Computed values

According to HSE06 on r2SCAN+rVV10 geometries, zinc blende GaN with Sr on 12.5% of the cation sites and Zr on 12.5% of the cation sites (stress-free, one quasi-random Ga36Sr6Zr6N48 cell) (remark: not checked against measurements) has a valence band offset relative to the wurtzite phase (anion-aligned) of -0.24 eV and a conduction band edge position relative to the wurtzite conduction band edge, aligned at the anions of -0.09 eV.
According to HSE06 on r2SCAN+rVV10 geometries, rock salt Al0.75Sc0.25N with As on 2.08% of the anion sites (stress-free, one quasi-random Al36Sc12N47As cell) (remark: not checked against measurements) has a valence band offset relative to the wurtzite phase (anion-aligned) of 0.73 eV and a conduction band edge position relative to the wurtzite conduction band edge, aligned at the anions of -0.49 eV.
According to HSE06 on r2SCAN+rVV10 geometries, zincblende ZnO with 12.5% Al and 6.25% charge-compensating vacancies on the cation sublattice (relaxed lattice parameters and positions (zero stress), one Zn39Al6O48 SQS, no configurational averaging) (remark: not checked against measurements) has a valence band offset relative to the wurtzite phase (anion-aligned) of 0.08 eV and a conduction band edge position relative to the wurtzite conduction band edge, aligned at the anions of -0.15 eV.
According to HSE06 on r2SCAN+rVV10 geometries, AlN, layered hexagonal, buckling suppressed by constraint, cation-site dopants Be (12.5%) and Sn (12.5%) (relaxed lattice parameters and positions (zero stress), one Al36Be6Sn6N48 SQS, no configurational averaging) (remark: not checked against measurements) has a valence band offset relative to the wurtzite phase (anion-aligned) of 1.32 eV and a conduction band edge position relative to the wurtzite conduction band edge, aligned at the anions of 0.55 eV.